Simulation summary

An Ag_{i} center in m-hafnia (net spin moment: 1 μB for charge +2, 0 μB for charge +1) was studied in r2SCAN meta-GGA (remark: other motions may carry the capture; one vibration describes it poorly; from an extrapolated curve; such barriers missed their lab check, and real ones can be far lower), where its Marcus capture barrier (electron capture at charge +2) equals 1.10 eV.